First-principles data

BaMg2AgZn (I4mm), (100) surface, 9.1 Å film
functional: optB86b-vdW
calculated bandgap: 0.0 eV

Ga<sub>4</sub>CdP<sub>4</sub>S (Cm)
functional: HSE06 hybrid DFT
calculated bandgap: 2.4 eV

Mo<sub>5</sub>Ta<sub>2</sub> (R-3m), (0001) surface, 6.4-Å-thick slab
functional: HSEsol+SOC
calculated bandgap: 0.0 eV

ScSe<sub>2</sub> (P-1), two-dimensional crystal, N = 2 layers
functional: SCAN+rVV10
calculated bandgap: 1.7 eV